We ran DD-PBE0 on HSE06 geometries on a Mo–F defect pair (Mo_In–F_i) in bixbyite In2O3 (charge +1, spin 1/2, on the In site with 6 O at a mean 2.19 Å, about C1 symmetry, nucleus: In with 6 O at 2.11 to 2.27 Å, 3.39 Å from the atom with the most spin) (remark: the isotropic part lacks core polarization) and found that its isotropic ¹¹⁵In hyperfine coupling a is 109 MHz and its axial ¹¹⁵In hyperfine coupling b (A∥ = a + 2b) is 3.37 MHz.
When a Ga dopant on a P site (Ga_P) in InP (charge 0, spin 1, about C3v symmetry, nucleus: In with 3 P at 2.54 to 2.57 Å and 1 Ga at 2.69 Å, 2.69 Å from the atom with the most spin, mean of 3 alike) is calculated with HSE06 hybrid DFT (remark: the ground state is unsure; the isotropic part lacks core polarization), the isotropic ¹¹⁵In hyperfine coupling a is 283 MHz and the axial ¹¹⁵In hyperfine coupling b (A∥ = a + 2b) is 46.5 MHz.
We ran HSE06 hybrid DFT on a Re dopant on a Ga site (Re_Ga) in InGaZnO4 [P2/m] (Ga and Zn ordered in rows, charge +1, spin 3/2, about C1 symmetry, nucleus: In with 6 O at 2.14 to 2.24 Å, 3.64 Å from the atom with the most spin) (remark: the isotropic part lacks core polarization) and found that its isotropic ¹¹⁵In hyperfine coupling a is 32.7 MHz and its axial ¹¹⁵In hyperfine coupling b (A∥ = a + 2b) is 1.47 MHz.